LAK run on Hf3TaTi4Si8 (space group Pm) finished: electronic density of states near the Fermi level (within about 0.4 eV) = 0.353 states/eV per atom